First-principles data

crystal; space group; case; theory; remark; result
PbZn3SSe3; Pmm2; +1% uniaxial strain along [010]; DFT-PBEsol; -; "strain-induced change in total energy 0.130 meV atom⁻¹; axial stress under uniaxial loading (tensile positive) 0.203 GPa"
tetragonal BaAu₃Ga; I4mm; -; DFT-PBEsol; -; "crystal density 11.68 g cm⁻³; mean nearest-neighbour distance 2.716 Å; cell parameter a 4.740 Å; c lattice constant 10.10 Å; Ba-site bond length averaged over the 16 nearest neighbours 3.519 Å"
monoclinic Cd₄SnSiO₈; P2/m; at 1.5 GPa; DFT (r2SCAN); -; conduction-band effective mass 0.20 m_e
rhombohedral cesium hexafluoroiodate(V); R3̄; -; hybrid DFT (HSE06); doubtful: two programs disagree under PBEsol; mean nearest-neighbour distance 2.130 Å
orthorhombic Zr₃NiGe₂Si₂; Pmm2; at 5 GPa; DFT (r2SCAN); -; "longest Ni bond length in the first coordination shell 2.498 Å; relative change in volume ΔV/V0 -3.711 %"
orthorhombic V₂NiRh; Cmcm; +1% uniaxial strain parallel to [100]; DFT (r2SCAN); -; "longest V bond length in the first coordination shell 2.672 Å; average transverse strain -0.423 %"
rhombohedral In₄Al₃P₃As₄; R3m; at 4.5 GPa; hybrid DFT (HSE06); -; calculated energy band gap 1.70 eV
tetragonal manganese distannide; I4/mcm; -; LAK; -; calculated energy band gap 0.00 eV